Calculated properties

## LaIr2GeP (space group P4/nmm), (100) surface, 4.1 Å film
DFT-PBEsol results
work function Φ: 3.89 eV

## α-lithium iridate(010) slab, 4.2 Å thick
DFT (LDA) results
work function Φ: 4.50 eV